DFT results

compound & case & functional & remark & result \\
\hline
oxygen interstitial near the heterointerface of an amorphous Al$_{2}$O$_{3}$ film on amorphous In$_{3}$GaZn$_{2}$O$_{8}$ & 2.8 Å into the amorphous In3GaZn2O8 from interface 1, bonded to 1 In + 1 O + 1 Zn at charge +2, bonded to 1 Al + 2 In + 1 Zn at charge -2 & HISS & one site in one model; not converged with the cell's size; the same calculation in HSE06 missed its lab check & trap energy E$_{T}$ − E$_{V}$ for the +1/0 transition, with respect to the a-In$_{3}$GaZn$_{2}$O$_{8}$ valence band 1.81 eV \\
near-interfacial V_O defect with one S atom added, a-HfO$_{2}$ on a-In$_{3}$GaZn$_{2}$O$_{8}$ & 0.1 Å into the amorphous HfO2 from interface 1 & HISS & one site in one model; a metastable level in HSE06; the glass itself may hold the carrier; the defect moves or rebonds away from this site; includes a wider rearrangement of the stack; the same calculation in HSE06 missed its lab check & trap energy E$_{T}$ − E$_{V}$ for the +6/+5 transition, with respect to the a-In$_{3}$GaZn$_{2}$O$_{8}$ valence band 2.60 eV \\